Computed values

Hg3Te2S (No. 115) | r²SCAN+rVV10 | net moment: 0.00 μB per atom
MnIn14TcO24 (No. 2) | r2SCAN (remark: the magnetic order is undecided) | net moment: 0.05 μB per atom
Sc2ZrO4 (No. 63) | r2SCAN | net moment: 0.04 μB per atom
Li11Mg2Ga5Al6O24 (No. 12) | r2SCAN | net moment: 0.00 μB per atom
RhCuCd2Sb2 (No. 122) | r²SCAN+rVV10 | net moment: 0.00 μB per atom
SnGeO3 (No. 163) | r2SCAN | net moment: 0.00 μB per atom
Li2SnO3 (No. 71) | r2SCAN | net moment: 0.00 μB per atom
Mg7CdWO4(SO4)7 (Cm) | r²SCAN0 | net moment: 0.00 μB per atom
K2Zn2ZrS5 (No. 63) | r2SCAN | net moment: 0.00 μB per atom
Si2BC2P (No. 36) | r²SCAN+rVV10 | net moment: 0.00 μB per atom
Y4Si2PO8Cl (No. 11) | r2SCAN | net moment: 0.00 μB per atom
Ac2O3 (No. 137) | HSE06 | net moment: 0.00 μB per atom
K2MnAs2O7 (P-421m) | r²SCAN+U | net moment: 0.00 μB per atom
ordered BeSe0.375S0.625 (No. 156) | HSE06 | net moment: 0.00 μB per atom
D019 WCo3 (P63/mmc) | r2SCAN | net moment: 0.00 μB per atom
CaGeO3 (C2/c) | r2SCAN | net moment: 0.00 μB per atom